DFT results

We ran GGA-PBEsol on Ta3Al2C3Si2 [R3m, No. 160] ((10-10)-plane biaxial strain: -0.75%) and found that its volume is 12.6 Å³ per atom.

When ZrSnO4 [Cmmm] is calculated with GGA-PBEsol, the longest distance from Sn to its first shell of neighbours is 2.084 Å.

When CaAl2Si2 [P-3m1, No. 164] is calculated with GGA-PBE, the formation energy is -0.33 eV per atom.

When a sheet of HfSnS2Se2 (+1% uniaxial strain along a shortest lattice vector) is calculated with HSEsol, the calculated smallest direct gap is 1.014 eV.

We ran CHGNet 0.3.0 (machine-learned potential) on In2GaAl2As5 [R3m, No. 160] ((11-20)-plane biaxial strain: -3%) and found that its energy relative to the unstrained cell is 6.133 meV/atom and its mean in-plane stress, positive in tension is -1.274 GPa.

Experiment gives unstrained CrTe (NiAs type, P63/mmc) an ordered moment of 2.45 μB (for Cr). When NiAs-type chromium(II) telluride [P63/mmc, No. 194] (+2% [11-20] uniaxial strain, lateral dimensions fixed) is calculated with r²SCAN, the density of states within about 0.2 eV of the Fermi level is 0.365 states/eV per atom, the mean Fermi velocity is 4.158 10⁵ m/s, the spin polarisation near the Fermi level is 99.98 %, the largest spin moment on one atom is 3.867 μB, the energy relative to the unstrained cell is 2.533 meV/atom and the uniaxial stress, positive in tension is 1.685 GPa.

When a sheet of Hf2S2SeTe (+2.4% biaxial strain in its plane) is calculated with GGA-PBE, the ionization energy is 5.00 eV.

When Rb2Cr6O13 [C2/m, No. 12] is calculated with PBE+U, the calculated gap between filled and empty bands at the mesh's k-points, which can be wider than the band gap (0 if under 0.1 eV) is 0.00 eV.

We ran mBJ on YScGa2O6 [R3, No. 146] and found that its electron effective mass is 0.58 electron masses.

When Ga3O4 [Imma, No. 74] (keeping the Al3O4 lattice) is calculated with GGA-PBE, the density of states within about 0.4 eV of the Fermi level is 0.167 states/eV per atom.

In experiments on unstrained NbC (rock salt, Fm-3m), the C44 is 150 GPa (single crystal). We ran GGA-PBE on NaCl-type columbium carbide (keeping the NbN lattice) and found that its elastic constant C44 is 189.2 GPa.

We ran PET-MAD-S 1.6 (machine-learned potential) on Nb6BiSb [Pm-3, No. 200] (strained +3% in shear between [001] and [110]) and found that its energy relative to the unstrained cell is 3.721 meV/atom and its shear stress is 2.120 GPa.